{"formula": "O_i near the a-ZrO2/a-Al2O3 interface", "case": "in a-Al2O3, 1.5 Å from interface 1, bonded to 1 Al + 3 Zr for q = +2 and 3 Al + 1 Zr for q = -2", "xc": "r2SCAN meta-GGA", "remark": "one site in one model; shallow levels aren't counted; includes a wider rearrangement of the stack; the defect moves or rebonds away from this site; its depth differs with its charge", "most stable defect charge state with the Fermi energy at the amorphous ZrO2 valence-band edge [e]": 2, "stable charge state at the CBM of amorphous ZrO2 [e]": -2}